Computed values

Task: estimate the DFT-PBEsol result for tetragonal LaTiAl2O6 (P4/nbm) (remark: doubtful: the average over energy may be far from the value at the Fermi level itself, and can even change the other way).
Answer: electron spin polarization in an energy window around EF 93.78 %

Task: estimate the DFT-PBEsol result for a sheet of VTe2.
Answer: electron spin polarization in an energy window around EF -21.75 %

Q: What does r2SCAN+D4 give for hexagonal ErSi2 (P6/mmm)?
A: The electron spin polarization in an energy window around EF is -58.08 % and the largest atomic spin magnetic moment is 2.724 Bohr magnetons.

Task: estimate the DFT-PBE result for tetragonal Bi2RuAlO6 (P4/mmm) (remark: doubtful).
Answer: electron spin polarization in an energy window around EF -19.85 %

Q: What does DFT-PBEsol give for Fe2Pd3Ag3 (P4mm) (on the lattice of Fe2Co3Ag3) (remark: doubtful)?
A: The electron spin polarization in an energy window around EF is -75.41 %.

Task: estimate the DFT-PBE result for rhombohedral CoF3 (R-3c).
Answer: electron spin polarization in an energy window around EF -58.42 % and largest atomic spin magnetic moment 1.843 Bohr magnetons
Experiment gives CoF3 (R-3c) an ordered moment of 4.4 μB (for Co, 4.2 K).

Q: What does DFT-PBE give for PrCuO2 (R-3m) (-1% uniaxial strain along [1-100])?
A: The electron spin polarization in an energy window around EF is 100 %, the largest atomic spin magnetic moment is 1.899 Bohr magnetons and the uniaxial stress (tension positive) is -0.848 GPa.

Task: estimate the DFT-PBE result for tetragonal NdGdV2O6 (P4/mmm) (remark: doubtful).
Answer: electron spin polarization in an energy window around EF 28.20 %

Q: What does DFT-PBE give for CaRuO2S (P4/mmm) (remark: doubtful)?
A: The electron spin polarization in an energy window around EF is 17.61 % and the largest atomic spin magnetic moment is 0.410 Bohr magnetons.

Task: estimate the r2SCAN+rVV10 result for tetragonal Fe2Co3Ag3 (P4mm) (+0.75% uniaxial strain along [001]) (remark: doubtful).
Answer: electron spin polarization in an energy window around EF -67.43 %

Task: estimate the DFT-PBEsol result for tetragonal KCuVN2 (P-4m2) (-0.5% biaxial strain in the (001) plane) (remark: doubtful).
Answer: electron spin polarization in an energy window around EF 24.46 % and largest atomic spin magnetic moment 0.738 Bohr magnetons

Q: What does DFT-PBE give for magnetite (Fe3O4) (Fd-3m) (-1.6% biaxial strain in the (001) plane) (remark: doubtful: the average over energy may be far from the value at the Fermi level itself, and can even change the other way)?
A: The electron spin polarization in an energy window around EF is -66.73 %.

Task: estimate the DFT-PBEsol result for Nd2ZnVO6 (P4/mmm).
Answer: electron spin polarization in an energy window around EF 90.30 % and largest atomic spin magnetic moment 3.028 Bohr magnetons

Task: estimate the DFT-PBEsol result for trigonal MnHgSeTe (P3m1) (remark: not the ground state; doubtful).
Answer: electron spin polarization in an energy window around EF -27.20 %

Task: estimate the LAK result for tetragonal Sm2ZnVO6 (P4/mmm).
Answer: electron spin polarization in an energy window around EF 86.25 % and largest atomic spin magnetic moment 5.102 Bohr magnetons

Q: What does DFT-PBEsol give for monoclinic TiVO4 (Pc) (-3% biaxial strain in the (010) plane) (remark: doubtful: the average over energy may be far from the value at the Fermi level itself, and can even change the other way)?
A: The electron spin polarization in an energy window around EF is 75.52 %.

Q: What does DFT-PBEsol give for CrCo2Ge (Fm-3m) (at 8 GPa)?
A: The electron spin polarization in an energy window around EF is 96.62 %.

Task: estimate the DFT-PBEsol result for trigonal LaYCo2O6 (P-3m1) (remark: not the ground state).
Answer: electron spin polarization in an energy window around EF -81.12 %

Q: What does DFT (LDA) give for Cr5Te8 (C2/m) (+1% biaxial strain in the (001) plane)?
A: The electron spin polarization in an energy window around EF is 16.72 %, the largest atomic spin magnetic moment is 2.625 Bohr magnetons, the strain energy is 1.521 meV atom⁻¹ and the mean in-plane stress σ∥ (positive = tensile) is 1.081 GPa.

Task: estimate the PBE+D3(BJ) result for VMn3O8 (R-3m) (+2.25% uniaxial strain along [11-20], other dimensions held) (remark: doubtful: the average over energy may be far from the value at the Fermi level itself, and can even change the other way).
Answer: electron spin polarization in an energy window around EF 44.69 %

Task: estimate the PBE+D3(BJ) result for trigonal VSSe (P3m1) (-0.8% biaxial strain in the (0001) plane).
Answer: electron spin polarization in an energy window around EF 0.28 %, strain energy 1.279 meV atom⁻¹ and mean in-plane stress σ∥ (positive = tensile) -1.323 GPa

Task: estimate the DFT-PBE result for lacunar spinel V4AlS8 (F-43m) (remark: doubtful: the average over energy may be far from the value at the Fermi level itself, and can even change the other way).
Answer: electron spin polarization in an energy window around EF -27.91 %

Task: estimate the DFT (LDA) result for V2W2Se7Te (P3m1) (on the lattice of Ta2W2Se7Te) (remark: doubtful: the smearing may have much effect on the result).
Answer: electron spin polarization in an energy window around EF -14.11 % and largest atomic spin magnetic moment 0.648 Bohr magnetons

Q: What does DFT-PBE give for monoclinic Co2InSb (P21)?
A: The electron spin polarization in an energy window around EF is -48.19 % and the largest atomic spin magnetic moment is 0.831 Bohr magnetons.